Within DFT-LDA, Li3Al2GaO6 [C2/m, monoclinic] is found to have an electron effective mass m* of 0.53 m_e.